Calculated properties

crystal  case  functional  remark  quadrupole coupling C_Q of ¹⁷O [MHz]
amorphous InGaZnO4 generated with a cooling rate of 270 K/ps  O atom (bonded to 2 In and 1 Zn at 1.91 to 2.07 Å), defect-free, melt-quenched sample 2  HSE06 on r2SCAN geometries  such values missed their lab check; a learned potential made the glass  4.88